DFT results

We ran hybrid DFT (HSE06) on N on O's site near the interface of amorphous HfO2 on amorphous In3GaZn2O8 (2.6 Å into the amorphous In3GaZn2O8 from interface 1) (remark: one site in one model; a metastable level; the glass itself may hold the carrier; includes a wider rearrangement of the stack; this method missed its lab check) and found that its (+2/+1) charge transition level above the a-In₃GaZn₂O₈ VBM is 1.54 eV and its (+1/0) charge transition level above the a-In₃GaZn₂O₈ VBM is 1.83 eV. We ran hybrid DFT (HSE06) on Al-site Zn near the a-Al₂O₃/a-In₃GaZn₂O₈ interface (layer: amorphous Al₂O₃, distance from interface 1: 1.3 Å, bonded atoms: 4 O) (remark: one site in one model; a metastable level; the glass itself may hold the carrier; this method missed its lab check) and found that its (0/-1) charge transition level above the a-In₃GaZn₂O₈ VBM is 0.91 eV, its energy from the 0/-1 transition level up to the amorphous In₃GaZn₂O₈ CBM is 1.36 eV, its (0/-1) charge transition level above the a-Al₂O₃ VBM is 0.79 eV and its energy from the 0/-1 transition level up to the amorphous Al₂O₃ CBM is 4.64 eV.